HSEsol predicts that Mo4Se5Te3 in P3m1 has a computed bandgap energy of 0.69 eV.
HISS predicts that MoSi2-type Cr2Al ((110) in-plane biaxial strain of +1.6%, no out-of-plane cell relaxation) has a computed bandgap energy of 0.00 eV.
HSE predicts that LiCrSe2 in R3m has a computed bandgap energy of 1.37 eV.
r²SCAN gives TaNbPt8 in P4/m, no. 83 a computed bandgap energy of 0.00 eV.
HSEsol+SOC gives Hf3PtSe8 in P-3m1, no. 164 ((0001) in-plane biaxial strain of +1.6%, no out-of-plane cell relaxation) a computed bandgap energy of 0.77 eV.
AM05 gives CdSnAsSb in I212121, no. 24 a computed bandgap energy of 0.00 eV.
evGW@r2SCAN predicts that Mg3CdS4 in Cmmm, no. 65 has a computed bandgap energy of 3.37 eV.
HISS+SOC predicts that Mg4PAsI2 in P2/m, no. 10 has a computed bandgap energy of 1.66 eV.
HSE predicts that ScGaAl2O6 in R3m has a computed bandgap energy of 4.92 eV.
HSE predicts that ScPd2Ag in P4/mmm, no. 123 has a computed bandgap energy of 0.00 eV.
HSE predicts that Mg3Au4Zn in P4/mmm has a computed bandgap energy of 0.00 eV.
HSE gives BaAg2Sb4 in Fddd, no. 70 (remark: doubtful: it relaxed to a cell whose proportions differ from the given one's by over 8%) a computed bandgap energy of 0.00 eV.
rVV10 gives Sn2GaSbS5 in R3m, no. 160 a computed bandgap energy of 0.00 eV.
DFT-LDA predicts that Ir8CoRu in P4/m has a computed bandgap energy of 0.00 eV.
optB88-vdW predicts that IrAgCuGa in F-43m, no. 216 has a computed bandgap energy of 0.00 eV.
HLE16 predicts that AgCuCdSiSe4 in I-4, no. 82 (+1.2% [110] uniaxial strain) has a computed bandgap energy of 1.36 eV.
DFT-LDA gives InB3As2Sb2 in R3m, no. 160 a computed bandgap energy of 0.00 eV.
Experimentally, V3Al (phase not stated) has a band gap of 0 eV (a metal, no gap). LAK predicts that V3Al in P4/mmm, no. 123 has a computed bandgap energy of 0.00 eV.
WC gives NaTlCu2Te2 in P-3m1, no. 164 a computed bandgap energy of 0.45 eV.
GW (G0W0 from r2SCAN) predicts that MgVBr4 in P2/m has a computed bandgap energy of 4.04 eV.
DD-r2SCANH gives Al5P2As3 in I-4m2, no. 119 (at 1.5 GPa) a computed bandgap energy of 2.35 eV.
r2SCAN+D3(BJ)-ATM gives Hf2TiTe6 in P-3m1, no. 164 ((0001) in-plane biaxial strain of +2%, no out-of-plane cell relaxation) a computed bandgap energy of 0.00 eV.
In experiments on unstrained CdSe (zincblende, F-43m), the band gap is 1.67 eV. HSE gives zinc-blende CdSe in F-43m (-1% biaxial strain in the (110) plane) a computed bandgap energy of 1.47 eV.
GGA-PBEsol gives Ca2Pd3 in Immm, no. 71 a computed bandgap energy of 0.00 eV.
GGA-PBEsol predicts that NaLi2YP2 in P-3m1, no. 164 (using the NaLi2YAs2 cell parameters) has a computed bandgap energy of 0.48 eV.
HSE predicts that TlAlPAs in Cm (on the lattice of InAlPAs) has a computed bandgap energy of 1.03 eV.
In the lab, unstrained ZrS (NaCl type, Fm-3m) shows a band gap of 0 eV (a metal, no gap). HSE12s predicts that ZrS (zirconium monosulfide) in P4/nmm, no. 129 (-1.6% equibiaxial strain in (110)) has a computed bandgap energy of 0.00 eV.
AM05 predicts that WMo2 in Cmmm has a computed bandgap energy of 0.00 eV.
DFT-LDA predicts that Au3Cu5 in Cmmm, no. 65 has a computed bandgap energy of 0.00 eV.
HSE gives Cu3VS2Te2 in Cmm2, no. 35 a computed bandgap energy of 1.29 eV.
HSE predicts that Ge5Si3 in Pm (+3.6% biaxial strain in the (001) plane) (remark: doubtful) has a computed bandgap energy of 0.37 eV.
HISS+SOC predicts that Ti2CoAl8 in P4/mmm, no. 123 has a computed bandgap energy of 0.00 eV.